Computed values

Task: estimate the HSE06 with r²SCAN's spin-orbit shift result for the 2D heterostructure Bi2Te2S/HfS2.
Answer: calculated bandgap of the bottom layer 2.01 eV

Q: What does r²SCAN+rVV10 give for P-1 HfZrO4(001) [baddeleyite (001)] on P-3m1 Ge2Sb2Te5(0001)?
A: The work per unit area to separate the interface into two free surfaces is 0.344 J m-2, the shortest interatomic distance across the interface is 3.13 Å and the interface dipole barrier is 0.238 eV.

Task: estimate the r²SCAN+rVV10 result for the GdTaO4(11-1) (P2/c)/SiO2(001) (I-42d) interface.
Answer: shortest interatomic distance across the interface 1.63 Å and interface dipole barrier -2.80 eV

Q: What does r²SCAN+rVV10 with HSE06 band edges give for P21/c La2Si2O7(011) on I41/amd TiO2(112)?
A: The ΔEv (film relative to the substrate) is -0.0802 eV and the ΔEc (film relative to the substrate) is 3.28 eV.

Q: What does r2SCAN give for Ni2Si on InGaAs2(001)?
A: The interfacial energy per unit area (γ_int) is 1.45 J m-2.

Q: What does r²SCAN+rVV10 with HSE06 band edges give for the 2D heterostructure AlOCl/PtSSe?
A: The ΔEc (top layer relative to the bottom layer) is 2.48 eV.

Q: What does r²SCAN+rVV10 with HSE06 band edges give for a film of BaCu2Se2(100) (Pnma) on BaSnO3(100) (Pm-3m)?
A: The ΔEv (film relative to the substrate) is 2.97 eV and the ΔEc (film relative to the substrate) is 2.07 eV.

Q: What does r²SCAN+rVV10 give for the TaB(001) (Cmcm)/GeTe(100) (Fm-3m) interface (remark: this method failed a lab check: work of separation)?
A: The work per unit area to separate the interface into two free surfaces is 2.58 J m-2.